Simulation summary

Formula; Space group; Theory; Result
RbScAl4CSe6; F-43m; r²SCAN+rVV10; energy relative to competing phases 0 meV atom⁻¹
Ir2As; Fm-3m; r²SCAN+rVV10; magnetic moment per atom 0.0 Bohr magnetons per atom
AlWO4; P2_1/c; r²SCAN+U; formation energy per atom -2.6 eV/atom
MgSc5Nb6O24; P-1; DFT-HSE06; computed band gap 2.1 eV